Simulation summary

Compound  Functional  Remark  Result
amorphous (ZrO2)0.857(Al2O3)0.086(Ta2O5)0.057  r2SCAN+rVV10  a learned potential made the glass  mean Born charge (Al) 3.12 e; mean Born charge (O) -2.47 e; mean Born charge (Ta) 5.86 e; mean Born charge (Zr) 5.11 e
amorphous ZnO–In2O3 (87.6 mol% ZnO, 12.4 mol% In2O3)  r2SCAN+rVV10  a learned potential made the glass  mean Born charge (In) 3.14 e; mean Born charge (O) -2.09 e; mean Born charge (Zn) 2.09 e
amorphous (SiO2)0.758(Li2O)0.155(B2O3)0.087  r2SCAN+rVV10  a learned potential made the glass  mean Born charge (B) 2.25 e; mean Born charge (Li) 1.05 e; mean Born charge (O) -1.61 e; mean Born charge (Si) 3.17 e
amorphous (ZrO2)0.71(Ta2O5)0.135(Al2O3)0.11(Lu2O3)0.045  r2SCAN+rVV10  a learned potential made the glass  mean Born charge (Al) 3.05 e; mean Born charge (Lu) 3.78 e; mean Born charge (O) -2.43 e; mean Born charge (Ta) 5.73 e; mean Born charge (Zr) 5.14 e
amorphous (SiO2)0.947(Y2O3)0.053  r2SCAN+rVV10  a learned potential made the glass; the cells have voids  mean Born charge (O) -1.67 e; mean Born charge (Si) 3.22 e; mean Born charge (Y) 3.44 e
amorphous Zn60Ga20W20 oxide  r2SCAN+rVV10  a learned potential made the glass  mean Born charge (Ga) 3.06 e; mean Born charge (O) -2.01 e; mean Born charge (W) 5.41 e; mean Born charge (Zn) 2.22 e
amorphous (PbO)0.556(Bi2O3)0.111(BaO)0.111(TeO2)0.222  r2SCAN+rVV10  a learned potential made the glass  mean Born charge (Ba) 2.85 e; mean Born charge (Bi) 3.54 e; mean Born charge (O) -2.34 e; mean Born charge (Pb) 2.75 e; mean Born charge (Te) 3.31 e
amorphous Si0.75Al0.25O1.36N0.34  r2SCAN+rVV10  a learned potential made the glass  mean Born charge (Al) 2.67 e; mean Born charge (N) -2.02 e; mean Born charge (O) -1.71 e; mean Born charge (Si) 3.14 e
amorphous (Nb2O5)0.342(TiO2)0.658  r2SCAN+rVV10  a learned potential made the glass  mean Born charge (Nb) 6.56 e; mean Born charge (O) -2.66 e; mean Born charge (Ti) 5.38 e
amorphous C38Si24B20N18 (mass density 3.048 g cm⁻³)  r2SCAN+rVV10  a learned potential made the glass  mean Born charge (B) 1.34 e; mean Born charge (C) -1.42 e; mean Born charge (N) -2.84 e; mean Born charge (Si) 3.25 e
amorphous Si52Al28Ge20 oxide  r2SCAN+rVV10  a learned potential made the glass  mean Born charge (Al) 2.69 e; mean Born charge (Ge) 3.20 e; mean Born charge (O) -1.64 e; mean Born charge (Si) 3.19 e
amorphous (Nb2O5)0.457(TiO2)0.425(Ga2O3)0.118  r2SCAN+rVV10  a learned potential made the glass  mean Born charge (Ga) 3.47 e; mean Born charge (Nb) 6.12 e; mean Born charge (O) -2.47 e; mean Born charge (Ti) 5.16 e